Computed values

cubic ordered Mg₂Si₀.₅Ge₀.₅O₄ (#216) / rigid-ion Morse (force field) / bulk modulus 174 GPa
monoclinic Ba₂Ag₂S₂Se (#12) / GGA-PBEsol / bulk modulus 45 GPa
orthorhombic ordered Sn₀.₅Ge₀.₅S₀.₅Se₀.₅ (#31) / DFT-LDA / bulk modulus 40 GPa
rhombohedral KHSe (#160) / r²SCAN / bulk modulus 15 GPa